| compound | symmetry | method | remark | formation energy [eV/atom] | expt. |
|---|---|---|---|---|---|
| C5 Ge2 Pb3 Si4 | Cm, No. 8 | r2SCAN | doubtful: it includes the strain energy of another functional's geometry | 0.48 | - |
| cubic SrHfO3 | Pm-3m | PBE | - | -3.38 | SrHfO3 (monoclinic): formation enthalpy = -1783.6 kJ/mol (298 K) |
| Ga1 In3 N4 | Cm, No. 8 | PBE | - | -0.12 | - |
| Ti4Fe2CN | P-3m1 | SevenNet-0 (machine-learned potential) | - | -0.70 | - |
| K1 Nb1 O6 Sr1 Zr1 | P4/nmm, No. 129 | PBEsol | - | -2.98 | - |
| OsMnO4 | Cmmm | rSCAN | doubtful: it includes the strain energy of another functional's geometry | -1.53 | - |
| cubic perovskite CsSnF3 | - | r2SCAN | - | -2.58 | - |
| Ge2 Hf1 O8 Zr1 | P422, No. 89 | PBE | doubtful: it includes the strain energy of another functional's geometry | -2.48 | - |